Simulation summary

| formula | system | method | remark | d(Ru–F) of the reacting pair at the TS [Å] | d(Ru–C) of the reacting pair at the TS [Å] |
|---|---|---|---|---|---|
| fluorine-functionalized amorphous Al2O3 at a coverage of 7.2 F/nm² | reaction Ru(tmm)(CO)3 → Ru(tmm)(CO)2* + CO (Ru(tmm)(CO)3 = tricarbonyl(trimethylenemethane)ruthenium) at a full inhibitor layer of (dimethylamino)trimethylsilane (bound by SiMe3(NMe2) → SiMe3(NMe2)*; 0.9 per nm²), 1.11 nm² periodic slab model | r²SCAN+rVV10 | one patch of a glass that a learned potential made; the slab has a lower form | 2.59 | 2.99 |